{"compound": "PdAl2", "space_group": "Fm-3m", "method": "PET-OMAD-S (machine-learned potential)", "bulk elastic modulus [GPa]": 122}
{"compound": "TaTiSi", "space_group": "Cmcm", "method": "MACE-MPA-0 (machine-learned potential)", "bulk elastic modulus [GPa]": 171}
{"compound": "Sc2Y3AlN6", "space_group": "Cmmm", "method": "PET-OMAD-S (machine-learned potential)", "bulk elastic modulus [GPa]": 178}
{"compound": "NbTaS3Te", "space_group": "P3m1", "method": "rVV10", "bulk elastic modulus [GPa]": 49}
{"compound": "RbNa2As", "space_group": "R-3m", "method": "GGA-PBEsol", "bulk elastic modulus [GPa]": 13}
{"compound": "Zr2Si3", "space_group": "Fdd2", "method": "PET-OMAD-S (machine-learned potential)", "bulk elastic modulus [GPa]": 130}
{"compound": "Hf3ZrC4", "space_group": "Pmmm", "method": "r²SCAN", "bulk elastic modulus [GPa]": 247}
{"compound": "HfMoInN", "space_group": "P-3m1", "method": "MACE-MPA-0 (machine-learned potential)", "bulk elastic modulus [GPa]": 132}